First-principles data

compound, case, functional, remark, result
interstitial C near the interface of SiO2 on the polar faces of 4H-SiC, "amorphous SiO2 on 4H-SiC(000-1) (C face), interface no. 2, 4.5 Å from the interface into the SiO2, coordinated by 1 O + 1 Si at q = +2 and by 1 O + 2 Si at q = -2", HISS, one site in one model; includes a wider rearrangement of the stack; its rebonding leaves an atom further out short of a bond; involves a charge that breaks a bond of the interface's own; not converged with the cell's size; the same calculation in HSE06 missed its lab check, E(0/-1) − EV in terms of the 4H-SiC valence band edge 3.26 eV
a Si dangling bond (backed by three C) with P in place of the Si near the interface of Al2O3 on 4H-SiC(0001), "0.9 Å into the 4H-SiC from interface 1, the Si face, (0001), of 4H-SiC against Al2O3", TASK, one site in one model; one charge is only metastable; the same calculation in HSE06 missed its lab check, E(+2/+1) − EV in terms of the 4H-SiC valence band edge -0.34 eV; E(0/-1) − EV in terms of the 4H-SiC valence band edge 3.76 eV; E(0/-2) − EV in terms of the 4H-SiC valence band edge 3.48 eV; E(-1/-2) − EV in terms of the 4H-SiC valence band edge 3.19 eV